Simulation summary

K2SiCl6 [Fm-3m], keeping the Rb2SiCl6 lattice by RS-DDH → calculated band gap 6.49 eV
InGa3Sb3As [Cm] by DFT-HSE06 → calculated band gap 0.00 eV
AlB2N3 [I-4m2], at p = 4.5 GPa by PBEsol0 → calculated band gap 5.20 eV
PbZn3SSe3 [P3m1] by DSH → calculated band gap 1.76 eV
CsNaAsH [P3m1] by DSH → calculated band gap 2.18 eV
C5Si3 [Pm] by r2SCAN+SOC → calculated band gap 2.10 eV
ZnCd3SSe2Te [Cm], +3% strain applied along the [010] axis by GLLB-SC → calculated band gap 1.32 eV
AgBC4N4 [P-43m] by DFT-HSE06 → calculated band gap 5.99 eV
MgWO4 [I41/a] by HISS → calculated band gap 5.23 eV; vs experimental value: MgWO4 (wolframite, P2/c): band gap 4.06 eV (direct, optical absorption)
indium gallium antimonide (In3GaSb4) [P-43m] by DFT (LDA) → calculated band gap 0.00 eV
Ba-Ni-Li compound BaNi3Li2 [P6/mmm] by rev-vdW-DF2 → calculated band gap 0.00 eV
MgHgTe2 [I-42d] by DD-RSH-CAM → calculated band gap 1.74 eV
ScGa2AlN4 [Cmmm], +2% biaxial strain in the (010) plane by GW (G0W0 from r2SCAN) → calculated band gap 1.43 eV
zirconium manganese boride (ZrMn2B4) [Imm2] by DFT-PBEsol (remark: doubtful: it relaxed to a cell whose proportions differ from the given one's by over 8%) → calculated band gap 0.00 eV
Ti-Pd compound TiPd3 [I4/mmm] by HISS → calculated band gap 0.00 eV
silica [P2_1/c] by DFT-HSE06 → calculated band gap 7.38 eV; vs experimental value: SiO2 (amorphous): band gap 8.9 eV (approximate)
BeCN2 [I-42d], at p = 6 GPa by GW (G0W0 from PBEsol) → calculated band gap 6.49 eV
SnGeO4 [I4_1md] by DFT-HSE06 → calculated band gap 3.08 eV
V-Au compound VAu4 [I4/mmm], (001) biaxial strain, ε = +1.5% by DFT-PBEsol → calculated band gap 0.00 eV
TiVMo2O6 [R3], +3.6% biaxial strain in the (0001) plane, other dimensions held by GAM → calculated band gap 0.00 eV
calcium magnesium antimonide (CaMg2Sb2) [P-3m1], at p = 6 GPa by DFT-PBEsol → calculated band gap 0.45 eV
beta-nickel monoaluminide, -2% strain applied along the [110] axis by PBEsol+DMFT → calculated band gap 0.00 eV; vs experimental value: unstrained NiAl (CsCl structure, Pm-3m): band gap 0 eV (metallic, no gap)
cesium aluminum chloride (Cs2AlCl5) [P4/mmm] by SCAN → calculated band gap 4.58 eV
Zr2TiNb6 [Fmmm], at 9 GPa by HSEsol → calculated band gap 0.00 eV
InGaSb2P4 [Amm2] by HSEsol → calculated band gap 0.00 eV
Al4PAs2Sb [I-42m], ε = +3% along [100], all other strain components zero by DFT-r2SCAN → calculated band gap 1.45 eV
CsRbAu2Cl2F4 [Cm] by HSE03 → calculated band gap 2.46 eV
L12 Mn3Ge [Pm-3m], -2.4% strain applied along the [001] axis by WC → calculated band gap 0.00 eV; vs experimental value: unstrained Mn3Ge (phase not stated): band gap 0 eV (a metal, no gap)
In2BNSb2 [Cm] by DFT-PBEsol → calculated band gap 0.00 eV
cadmium platinum oxide (Cd2PtO4) [Pbam] by DFT-HSE06 → calculated band gap 2.04 eV
rubidium strontium tin selenide (Rb2SrSn2Se4) [C2/m] by DFT-HSE06 → calculated band gap 1.18 eV
magnesium zinc telluride (MgZn2Te3) [P3m1] by GLLB-SC → calculated band gap 2.20 eV